* Na2HgMnCl6 (space group P21/c): r2SCAN+U magnetic moment 0.00 μ_B/atom
* SrPt5Ga2 (space group Immm): r²SCAN average QTAIM charge of Sr 1.45 e, average QTAIM charge of Pt -0.59 e, average QTAIM charge of Ga 0.74 e
* BiNb3O9 (space group P21/m): r2SCAN + SOC valence-band spin splitting 0.00 meV, valence-band spin-splitting constant 0.00 eV Å, conduction-band spin splitting 0.00 meV, spin-splitting coefficient αCB 0.00 eV Å
* Sr2LaY (space group P4mm): r²SCAN relative change in magnetic moment per unit volumetric strain, (dM/M)/(dV/V) 0.01, bulk modulus (K) 18.9 GPa
* Sr4CaFe2O6S2 (space group P-4m2): r²SCAN K/G 2.24, longitudinal acoustic velocity 5.62 km/s, transverse sound velocity 2.97 km/s, average sound velocity 3.32 km/s, Debye temperature θD 385 K, minimum lattice contribution to the thermal conductivity 0.98 W m⁻¹ K⁻¹
* C4H4BrN2NaO3 (space group C2/c): HSE computed electronic band gap 4.47 eV
* KLi2PS4 (space group I-42m): r²SCAN computed electronic band gap 2.81 eV
* RbAmPo2 (space group R-3m): r2SCAN+rVV10 plasma energy 1.78 eV, Fermi-surface rms average of vF 2.31 ×10⁵ m/s, product of resistivity and mean free path 41.6 ×10⁻¹⁶ Ω m², minimum unscreened plasma frequency 0.12 eV, largest principal plasma frequency 2.18 eV, product of bulk resistivity and mean free path (ρ0λ) along the optimal axis 27.8 ×10⁻¹⁶ Ω m²
* paraelectric SbSI (space group Pnma): r2SCAN+rVV10 formation energy from the elements -0.38 eV per atom [lab value: SbSI (phase not stated): formation enthalpy = -25.4 kcal/mol, or -0.367 eV/atom (vapour pressure measurement)]
* C14H18Br2N2O2 (space group P21/c): r2SCAN+rVV10 average electron effective mass 1.80 mₑ
* Rb4Au2BiSb (space group Amm2): r2SCAN+rVV10 K/G 2.70, longitudinal acoustic velocity 2.11 km/s, transverse sound velocity 1.05 km/s, average sound velocity 1.18 km/s, Debye temperature θD 105 K, minimum lattice contribution to the thermal conductivity 0.21 W m⁻¹ K⁻¹
* Rb3Cr(O2)4 (space group I-42m): r²SCAN shear modulus μ 16.8 GPa, Young's modulus 43.5 GPa, Poisson's ratio σ 0.30, mass density 3.82 g/cm^3, bulk modulus (K) 35.4 GPa, A^U 0.63
* Na4Zn2SnGe (space group Amm2): r²SCAN real permittivity ε′ at 633 nm 21, imaginary permittivity ε″ at 633 nm 22
* PtAlO2 (space group P63/mmc): r²SCAN volume per atom 10.4 Å^3/atom
* digallium pentatelluride (Ga2Te5) (space group C2/m): r2SCAN+rVV10 C44 21.3 GPa, C55 13.4 GPa, C66 12.3 GPa, C15 1.7 GPa, C25 -3.8 GPa, C35 5.4 GPa
* Ba2TlIn (space group Amm2): r²SCAN reflectance at a wavelength of 450 nm 57 %, reflectance at a wavelength of 550 nm 57 %, reflectance at a wavelength of 633 nm 55 %, reflectance at a wavelength of 650 nm 54 %